First-principles data

When Ta2NbWAl12 (Pmmm, no. 47) (at 10 GPa) is calculated with GGA-PBEsol, the lattice constant a is 3.749 Å, the lattice constant b is 7.466 Å, the lattice constant c is 8.271 Å, the density is 6.903 g/cm³, the mean distance to the nearest neighbour is 2.641 Å and the shortest distance from W to its first shell of neighbours is 2.631 Å.
We ran LAK on ordered Hf0.5Zr0.5O2 (R-3m, no. 166) and found that its electron effective mass is 1.06 m_e.
We ran MS2 on Ce2YO3 (P-3m1, no. 164) (remark: doubtful) and found that its density of states within about 0.2 eV of the Fermi level is 0.922 states/eV per atom.
We ran PBE+rVV10L+U on SbFeO3 (P4mm) (remark: not the ground state) and found that its magnetic moment is 1.00 μB/atom.
We ran GGA-PBEsol on L10 CoNi (at 15 GPa) and found that its change in volume is -5.529 %.
We ran PET-MAD-S 1.6 (machine-learned potential) on ordered Cs0.5Rb0.5H (R-3m, no. 166) and found that its bulk modulus is 11 GPa.
We ran r2SCAN meta-GGA on HfZrTi2NbN5 (Imm2, no. 44) (+1% uniaxial strain along [010]) and found that its lattice constant a is 3.115 Å, its lattice constant b is 4.466 Å, its lattice constant c is 15.56 Å, its density is 8.108 g/cm³, its mean distance to the nearest neighbour is 2.177 Å and its shortest distance from Hf to its first shell of neighbours is 2.169 Å.
We ran GGA-PBE on MnB2 (P6/mmm, no. 191) (-2.4% biaxial strain in the (11-20) plane) (remark: not the ground state) and found that its magnetic moment is 0.57 μB/atom. When unstrained MnB2 (AlB2 type, P6/mmm) is measured, the saturation moment per atom is 0.0833 μB (bulk magnetic measurements).
We ran DFT-LDA on Ge2Al2O5 (P-3m1, no. 164) (remark: doubtful: it includes the strain energy of another functional's geometry) and found that its formation energy is -2.05 eV/atom.
When Mn6SnBi (P-6m2, no. 187) (-1% biaxial strain in the (11-20) plane) is calculated with DFT-LDA, the density of states within about 0.2 eV of the Fermi level is 0.996 states/eV per atom, the spin polarisation near the Fermi level is -2.84 % and the largest spin moment on one atom is 2.127 μB.
When MoWO6 (P4mm) is calculated with GGA-PBE, the formation energy is -2.04 eV/atom.
We ran HSE06@PBE on GaAl2BN4 (Pm, no. 6) (at 12 GPa) and found that its theoretical band gap is 4.93 eV.
We ran r2SCAN meta-GGA on CsYHgSe3 (Cmcm, no. 63) (+2% biaxial strain in the (001) plane) and found that its theoretical smallest direct gap is 1.828 eV. In the lab, unstrained CsYHgSe3 (orthorhombic, Cmcm) shows a band gap of 2.54 eV (single crystal, (001) face, measured on (001) crystal face).
When TaVN2 (P-6, no. 174) (+0.75% uniaxial strain along [1-100]) is calculated with GGA-PBE, the volume is 10.6 Å³/atom.
We ran HSE06@PBE on ordered W0.25Mo0.75Se2 (P-6m2, no. 187) and found that its theoretical smallest direct gap is 1.812 eV.
When PbCdSSe (Pmm2, no. 25) is calculated with PBE0@PBE, the theoretical smallest direct gap is 2.582 eV.
When AgCu3Ni2Sn2 (Amm2, no. 38) (+1.5% biaxial strain in the (010) plane) is calculated with GGA-PBE, the volume is 15.0 Å³/atom.
We ran GGA-PBE on a sheet of MoO3 (+1% uniaxial strain in its plane, at right angles to a shortest lattice vector, other dimensions held) and found that its energy relative to the unstrained cell is 0.308 meV/atom and its uniaxial stress, positive in tension is 0.778 N/m.
We ran PBE+U on LiAgFeF4 (Pc, no. 7) and found that its formation energy is -2.32 eV/atom.
When ordered In0.6Al0.4P (I-4m2, no. 119) (+2% biaxial strain in the (001) plane, other dimensions held) is calculated with r²SCAN+D4, the hole mass (harmonic mean over directions) is 0.272 m_e.
When C15 ZrMo2 (Fd-3m, no. 227) is calculated with PW91, the density of states within about 0.2 eV of the Fermi level is 0.563 states/eV per atom.
We ran GGA-PBEsol on MgAg6Cl8 (Fm-3m, no. 225) (+0.8% biaxial strain in the (110) plane) and found that its density is 4.939 g/cm³, its mean distance to the nearest neighbour is 2.620 Å, its shortest distance from Cl to its first shell of neighbours is 2.519 Å, its longest distance from Cl to its first shell of neighbours is 2.765 Å and its strain normal to the (110) plane is -1.170 %.
When a sheet of Sb2SeTe2 is calculated with DFT-LDA (remark: doubtful), the electron affinity is 4.83 eV.
When theta-TaN (at 9 GPa) is calculated with GGA-PBEsol, the lattice constant a is 2.902 Å, the lattice constant c is 2.854 Å, the density is 15.56 g/cm³, the mean distance to the nearest neighbour is 2.201 Å, the shortest distance from Ta to its first shell of neighbours is 2.201 Å and the longest distance from Ta to its first shell of neighbours is 2.201 Å. In experiments on TaN (B_h, P-6m2) at ambient pressure, a = 2.936, c = 2.885 Å. In experiments on TaN (hexagonal, P-62m) at ambient pressure, the density is 14.36 g/cm³ (theoretical (X-ray) density).